{"compound": "CaMgRhGe2", "space_group": "I-4m2", "method": "r²SCAN", "real part of the relative permittivity at 633 nm": 1.1, "imaginary relative permittivity (2nk) at 633 nm": 10}